At the r²SCANh level, NdSmO2Br2 [#51] (remark: 4f moments left out) shows a magnetic moment of 0.00 μB per atom.

According to r²SCAN+rVV10, Zn2SI2 [#164] has a magnetic moment of 0.00 μB per atom.

At the r²SCAN+rVV10 level, Sn2TeSe [P21/c] shows a magnetic moment of 0.00 μB per atom.

At the r²SCAN+rVV10 level, HfNb3Se2 [#11] shows a magnetic moment of 0.00 μB per atom.

According to PBEsol, Y4Hf6Ga2N5 [#12] has a magnetic moment of 0.00 μB per atom.

At the r2SCAN level, Ga3O4F [Pnnm] shows a magnetic moment of 0.00 μB per atom.

At the HSE06 level, NaPb3SnV3O12 [#147] shows a magnetic moment of 0.00 μB per atom.

At the r²SCAN+rVV10 level, La2GeS [#166] shows a magnetic moment of 0.00 μB per atom.

At the r²SCAN+D4 level, BiSb3Te6 [#166] shows a magnetic moment of 0.00 μB per atom.

According to r2SCAN, KGdH4 [#62] has a magnetic moment of 0.00 μB per atom.

At the r2SCAN level, Sc2MoSi2 [#71] shows a magnetic moment of 0.00 μB per atom.

According to HSEsol, Ba23AgW7TcO48 [F-43m] has a magnetic moment of 0.00 μB per atom.

At the r2SCAN level, Ba2LuSi2O6F3 [#123] shows a magnetic moment of 0.00 μB per atom.

According to r²SCAN+rVV10, ordered Mg0.5Hg0.5Se0.5S0.5 [#160] has a magnetic moment of 0.00 μB per atom.

At the r2SCAN level, La3GaHf5Se3S10 [#12] shows a magnetic moment of 0.00 μB per atom.

At the PBEsol level, ScNi4Sb2 [#136] shows a magnetic moment of 0.00 μB per atom.

According to r2SCAN, MnFe3Co2Si2 [#160] has a magnetic moment of 1.14 μB per atom.

At the r2SCAN level, NiCu4Al [#174] shows a magnetic moment of 0.00 μB per atom.

According to r2SCAN, Ti3C2Bi [P63/mmc] has a magnetic moment of 0.00 μB per atom.

According to r²SCAN+rVV10, RbNbTeO6 [#115] has a magnetic moment of 0.00 μB per atom.

At the r²SCAN+D4 level, Bi2SCl4 [#140] shows a magnetic moment of 0.00 μB per atom.

According to PBEsol, hexagonal vanadium disilicide has a magnetic moment of 0.00 μB per atom.

According to r2SCAN, BiGa(BO3)2 [#167] has a magnetic moment of 0.00 μB per atom.

According to r2SCAN, Dy12Ge2Si10O41 [#12] (remark: 4f moments left out) has a magnetic moment of 0.00 μB per atom.